Task: estimate the DFT-r2SCAN result for HfHg2Pd (P4/mmm).
Answer: V/N 19.4 Å^3/atom

Q: What does DFT-HSE06 give for CaO3Pd (P6_3mc) (fixed CaNiO3 cell)?
A: The average distance from each atom to its closest neighbor is 2.027 angstrom and the avg. NN distance at the Pd site (6 neighbors) is 1.942 angstrom.

Q: What does r2SCAN+rVV10 give for orthorhombic mercuric oxide (+0.75% [100] uniaxial strain)?
A: The hole effective mass (harmonic mean over directions) is 1.219 mₑ, the energy difference ΔE with respect to the unstrained lattice is 0.255 meV atom⁻¹ and the uniaxial tensile stress (negative in compression) is 0.664 GPa.

Q: What does GFN1-xTB (tight binding) give for SbAl4PAs4 (Imm2) (at 2 GPa)?
A: The V/N is 22.3 Å^3/atom.

Task: estimate the r2SCAN+D3(BJ) result for ordered ZrS1.5Se0.5 (Pm).
Answer: hole effective mass (harmonic mean over directions) 0.745 mₑ

Task: estimate the DFT-PBEsol result for SnGeSe2 (P4/mmm).
Answer: bulk modulus 60 GPa

Q: What does optB86b-vdW give for wurtzite magnesium sulfide?
A: The formation energy from the elements is -1.59 eV/atom.
As measured, MgS (niningerite, Fm-3m) has a formation enthalpy of -348 kJ/mol (298.15 K).

Task: estimate the SevenNet-l3i5 (machine-learned potential) result for CuLiSe (P6_3/mmc).
Answer: V/N 17.1 Å^3/atom

Task: estimate the DFT-PBEsol result for Cd2MgSSe2 (P3m1).
Answer: computed Eg 0.15 eV

Q: What does DFT-r2SCAN give for orthoenstatite-type magnesium metagermanate (-1.5% equibiaxial strain in (001))?
A: The energy difference ΔE with respect to the unstrained lattice is 3.678 meV atom⁻¹ and the average in-plane stress (tensile positive) is -3.523 GPa.

Task: estimate the LDA+U result for ZrTiO4 (I41md) (at 9 GPa).
Answer: conduction-band effective mass 0.99 mₑ

Task: estimate the DFT-r2SCAN result for C4H7BrINSe2 (Cc).
Answer: V/N 15.4 Å^3/atom